Calculated properties

## MgPbS<sub>2</sub> (P4/mmm, no. 123)
LAK results
energy of mixing from PbS and MgS in the Fm-3m structure: 243.0 meV/atom